Computed values

We ran transition-state theory on HSE06-D3(BJ)//r2SCAN+rVV10 with a ωB97M-V cluster correction on the etch step (*O)SiF3 + CF4(g) → *OCF3 + SiF4(g) (CF4 breaking the last Si-O back bond; once the site has reacted with 1 HF) on a-SiO₂ with 4.1 F atoms/nm² (Si center with bond distances of 1.56, 1.57 and 1.57 Å to F and 1.61 Å to O before reaction, 1.61 Å bond cleaved, 1.45 nm² simulation cell) (remark: r2SCAN+rVV10 missed its lab check on barriers; one patch of a glass that a learned potential made; one site of one small amorphous model; the surface is metastable, as it has a lower form) and found that its log10 of the elementary-step rate per free surface site in s⁻¹ from the gas at p = 1 Torr and T = 25 °C is -51.4, its log10 of the elementary-step rate per free surface site in s⁻¹ from the gas at p = 1 Torr and T = 250 °C is -28.7, its log10 of the elementary-step rate per free surface site in s⁻¹ from the gas at p = 1 Torr and T = 600 °C is -16.4 and its log₁₀ of the surface reaction rate constant k (s⁻¹) from the adsorbed state at 25 °C is -42.5.
When the etch step (*Si)2(*SiCl)CCl + HCl(g) → (*Si)(*SiCl)CHCl + *SiCl (HCl breaking the C-Si back bond; C in place of the reacting Si atom) on (2×1) Si(100) with one chlorine atom chemisorbed on each atom of the surface dimers (1.18 nm² supercell) is calculated with transition-state theory on RPBE//r2SCAN+rVV10 (remark: r2SCAN+rVV10 missed its lab check on barriers; a higher saddle may lie on the way), the log10 of the elementary-step rate per free surface site in s⁻¹ from the gas at p = 1 Torr and T = 25 °C is -38.8, the log10 of the elementary-step rate per free surface site in s⁻¹ from the gas at p = 1 Torr and T = 250 °C is -21.0 and the log10 of the elementary-step rate per free surface site in s⁻¹ from the gas at p = 1 Torr and T = 600 °C is -11.4.
When the reaction SiH2Cl2(g) → SiH2Cl* + Cl* (dissociative adsorption) at the two atoms of one dimer (bare Si and bare Si) on strained Si₀.₅Ge₀.₅(001)-(2×1):H, lattice-matched in plane to Si (−2.0%), with the reaction site excluded from the H coverage (surface cell area 2.36 nm²) is calculated with transition-state theory on r2SCAN+rVV10 (remark: this method missed its lab check on barriers; one random arrangement of the alloy), the common logarithm of the barrier-crossing frequency per free site, in s⁻¹, from the gas at 1 Torr and 400 °C is 2.9, the common logarithm of the barrier-crossing frequency per free site, in s⁻¹, from the gas at 1 Torr and 600 °C is 2.6, the common logarithm of the barrier-crossing frequency per free site, in s⁻¹, from the gas at 1 Torr and 800 °C is 2.4, the common logarithm of the barrier-crossing frequency per free site, in s⁻¹, from the gas at 1 Torr and 1000 °C is 2.3, the log10 k (s⁻¹) for barrier crossing from the adsorbed state, 400 °C is 11.2 and the log10 k (s⁻¹) for barrier crossing from the adsorbed state, 600 °C is 11.3.